At the PBE0-D3(BJ)/SMD//B3LYP-D4 level, the aqueous reaction of HF₂⁻ and NH₄⁺ with Si(NH₂)(OH)₂-NHSiH₃ (a model cluster for Si3N4) that breaks the Si–N bond (explicit solvation by 3 extra waters, 1 molar etchant in preassociated form, associative channel) (remark: this method missed its lab check; the change with temperature is unreliable; probably overstates the barrier, as another protonated group would leave first; ωB97M-V's Si-N barriers are far below those from measured etch rates) shows a common logarithm of the transition-state theory (TST) rate per bond per second with 1 molar pre-associated etchant at 80 °C of 6.4.

At the ωB97M-V/C-PCM//B3LYP-D4 level, the aqueous Cd(OH)(H₂O)₂-SeH + HF reaction (Cd–Se cleavage, CdSe cluster model) (1 M etchant, 3 more waters treated explicitly, bond from the metal to the incoming group forms first) (remark: this method missed its lab check; the change with temperature is unreliable; the metal has fewer neighbors than in many solids, so may react far more easily than its film; the metal may hold too few waters; ωB97M-V's barriers on metals are below measured ones) shows a log10 of the per-bond transition state theory rate in s⁻¹ at 80 °C in 1 M etchant of 3.3.